[r2SCAN] Co8PdPtNi4 [Pm]: net moment = 1.30 μB per atom
[r2SCAN] CsReF6(11-20) surface [R-3], 4.0 Å slab: net moment = 0.25 μB per atom
[PBEsol+SOC] Hf2VS4Te2 [C2/m], atomically thin sheet, 1L nanosheet: net moment = 0.17 μB per atom
[r2SCAN+D3(BJ)] Nb2V2CN3(11-20) surface [P3m1], 5.8 Å slab: net moment = 0.38 μB per atom
[r2SCAN] FeTi2Si2 [P4/mbm], (100) surface, 6.0 Å film (remark: doubtful): net moment = 0.29 μB per atom
[HISS] VZn5Pt3 [Imm2] (remark: doubtful: the cell isn't fully relaxed): net moment = 0.31 μB per atom
[r2SCAN] PtV2Se6 [C2/m], sheet, 2 layers: net moment = 0.25 μB per atom
[r2SCAN] Co2PtPd(100) surface [P4/nmm], 5.3 Å slab: net moment = 1.22 μB per atom
[r2SCAN] RhPt2Zn(100) surface [I4/mmm], 7.7 Å slab: net moment = 0.15 μB per atom
[rVV10] VPt4S3Se7 [Cm], sheet, 2 layers: net moment = 0.07 μB per atom
[r2SCAN] FeCo3Pd3(010) surface [Imm2], 8.9 Å slab: net moment = 1.45 μB per atom
[r2SCAN] ScMnSi [Pnma]: net moment = 1.10 μB per atom